DFT results

DFT (r2SCAN) predicts that HoPt2Si (Pnma, no. 62) has an interband ε2 (3 eV) of 13 and an interband ε2 (5 eV) of 8.0.